Calculated properties

Task: estimate the r²SCAN+rVV10 result for ordered Ba3Sb0.5AsP0.5 (P2_1/c).
Answer: absolute value of the nuclear quadrupole coupling constant of arsenic 38.4 MHz, frequency of the uppermost As NQR line 20.7 MHz, zz component of the P electric-field-gradient tensor in its principal axis system 2.29 ×10²¹ V/m² and quadrupole asymmetry parameter for phosphorus 0.89

Task: estimate the r²SCAN+rVV10 result for β-ThCl4.
Answer: absolute value of the nuclear quadrupole coupling constant of chlorine 10.9 MHz and frequency of the uppermost Cl NQR line 5.45 MHz

Q: What does r²SCAN+rVV10 give for BaCuScTe3 (Cmcm)?
A: The absolute value of the nuclear quadrupole coupling constant of copper is 1.75 MHz, the frequency of the uppermost Cu NQR line is 0.987 MHz, the zz component of the Sc electric-field-gradient tensor in its principal axis system is -0.66 ×10²¹ V/m², the quadrupole asymmetry parameter for scandium is 0.88, the absolute value of the nuclear quadrupole coupling constant of scandium is 3.51 MHz and the frequency of the uppermost Sc NQR line is 0.691 MHz.

Q: What does r²SCAN+rVV10 give for LaHfSe3 (C2/m)?
A: The absolute value of the nuclear quadrupole coupling constant of hafnium is 448 MHz and the frequency of the uppermost Hf NQR line is 94.2 MHz.